| formula | symmetry | system | method | remark | enthalpy of formation [eV per atom] |
|---|---|---|---|---|---|
| WTiSSe3 | P3m1 | - | r2SCAN+D3(BJ) | - | -0.95 |
| Ti₂Pd₂GeSi | Pmn2₁ | - | PBE | - | -0.78 |
| Hf2ZrSSe5 | P3m1 | - | MACE-MPA-0+D3(BJ) (machine-learned potential) | - | -1.42 |
| Nb₂Mo₂S₅Se₃ | P3m1 | - | PBE+D3(BJ) | - | -0.93 |
| ScBa₂TaO₆ (scandium barium tantalum oxide) | P4/mmm | P4/mmm order with 67% unlike pairs | r2SCAN | doubtful: it includes the strain energy of another functional's geometry | -3.51 |
| Pb₂Si₂CGe₃ | Cmm2 | - | LDA | - | 0.44 |
| Mg₂Mn₃AlSe₈ (magnesium manganese aluminum selenide) | R3̄m | - | SevenNet-0 (machine-learned potential) | - | -0.72 |
| Al₃PAs₂ | P3m1 | - | PBE+D3(BJ) | - | -0.46 |
| NbW2GeSi5 | Cm | - | PBEsol | - | -0.44 |
| TeMoO₆ | P4mm | - | rSCAN | doubtful: it includes the strain energy of another functional's geometry | -1.50 |
| In₃GaP₂As₂ | Pmm2 | - | PBEsol | - | -0.22 |
| CdPbTe₂ (cadmium lead telluride) | P3m1 | - | WC | doubtful: it includes the strain energy of another functional's geometry | -0.22 |
| SrCaO2 | R-3m | - | r2SCAN | doubtful: it includes the strain energy of another functional's geometry | -3.04 |
| YInN₂ (yttrium indium nitride) | P3̄m1 | - | LDA | doubtful: it includes the strain energy of another functional's geometry | -1.06 |
| Sc₂GaAl₂As₅ (scandium gallium aluminum arsenide) | Imm2 | - | PBE | doubtful: it includes the strain energy of another functional's geometry | -0.57 |
| Ta₆BSi₂ | P6̄2m | - | revPBE | doubtful: it includes the strain energy of another functional's geometry | -0.44 |